Computed values

monoclinic Cs2Lu2Ti3O10 in C2/c, no. 15
functional: r2SCAN+U+rVV10
magnetic moment: 0.00 μB/atom

triclinic Pt19Ag6Au5B4 in P1, no. 1
functional: DFT-r2SCAN
magnetic moment: 0.00 μB/atom

SrSnAs2 in R-3m
functional: r2SCAN+rVV10
magnetic moment: 0.00 μB/atom

hexagonal Al7C3N3 in P63mc, no. 186
functional: DFT-r2SCAN
magnetic moment: 0.00 μB/atom